InAu$_{3}$Mg$_{4}$Sr$_{2}$ in P$\bar{4}$m2 by r2SCAN -> 400–700 nm absorption cross section per volume of a sphere in water in the small-particle limit 30 μm²/μm³, 700–1350 nm absorption cross section per volume of a sphere in water in the small-particle limit 3.7 μm²/μm³
CdMg$_{3}$Cs$_{4}$F$_{12}$ in R$\bar{3}$m by r2SCAN -> formation energy -3.3 eV atom⁻¹
BaSrSn3 in Cmcm, 119Sn Mössbauer spectrum by r2SCAN -> ⟨δ⟩ relative to CaSnO$_{3}$ or SnO$_{2}$ 2.21 mm/s
AuV$_{2}$Ti in P4$_{2}$/mmc by r2SCAN -> ε$_{2}$ at 3 eV excluding the intraband (Drude) term 16, ε$_{2}$ at 5 eV excluding the intraband (Drude) term 7.0
CeNiB$_{2}$O$_{6}$ in R$\bar{3}$ by r²SCAN+U -> splitting between the top valence band and the next same-spin band 0.01 eV
GaMg$_{3}$N in Pm$\bar{3}$m by r2SCAN -> Drude plasma energy ħΩ_p 5.02 eV, rms Fermi velocity ⟨v_F²⟩^(1/2) 7.43 ×10⁵ m/s, ρ$_{0λ}$ product 15.1 ×10⁻¹⁶ Ω m²
AlGaCa$_{2}$ in Cmcm by r2SCAN (remark: metallic, and in good metals electrons carry most of the heat) -> electronic part of the thermal conductivity at 300 K derived from the electrical resistivity via the W–F law 21 W/mK, bulk-to-shear modulus ratio 1.44, longitudinal sound velocity 5.38 km s⁻¹, transverse speed of sound 3.23 km s⁻¹, average speed of sound 3.57 km s⁻¹, θ$_{Debye}$ 366 K, amorphous limit of the lattice thermal conductivity 0.78 W/mK
Y3ScIn12 in P4/mmm by r2SCAN -> formation energy -0.5 eV atom⁻¹
Zn$_{2}$Rh$_{4}$NiTi in P4/mmm by r2SCAN -> zinc 3d occupation number per atom 10, occupied Zn 3d band centre relative to E$_{F}$ -6.92 eV
MnCuAsS$_{4}$ in Imma by r²SCAN+SOC -> magnetic polarization J (spin only) 0.28 T
ReNaO$_{2}$F$_{2}$ in Cmcm by r2SCAN -> mean Bader effective charge Q$_{B}$ of Na 0.92 e, mean Bader effective charge Q$_{B}$ of Re 2.68 e, mean Bader effective charge Q$_{B}$ of O -1.03 e, mean Bader effective charge Q$_{B}$ of F -0.77 e
Zn$_{2}$Pd$_{5}$La$_{5}$ in C2/m by r2SCAN -> ε$_{2}$ at 0.5 eV excluding the intraband (Drude) term 84, ε$_{2}$ at 0.75 eV excluding the intraband (Drude) term 54, ε$_{2}$ at 1 eV excluding the intraband (Drude) term 34, ε$_{2}$ at 1.25 eV excluding the intraband (Drude) term 27, ε$_{2}$ at 1.5 eV excluding the intraband (Drude) term 21, ε$_{2}$ at 2 eV excluding the intraband (Drude) term 14
Sc4Pt2In5 in P2/m by r2SCAN -> mean Sc Bader volume 11.8 Å^3, mean Pt Bader volume 25.3 Å^3, mean In Bader volume 27.7 Å^3
SnZn$_{2}$PdSr in Imm2 by r2SCAN -> ρ × λ (worst axis) 18.0 ×10⁻¹⁶ Ω m²
α-VNaO$_{3}$ by r2SCAN -> bulk modulus B 37 GPa
CmBr$_{2}$Cl in Pm by r²SCAN+rVV10 -> formation energy -2.2 eV atom⁻¹